DFT results

Mg2Cd3Se2Te3 [Imm2] by HSE06 hybrid DFT → ΔE_f -0.85 eV atom⁻¹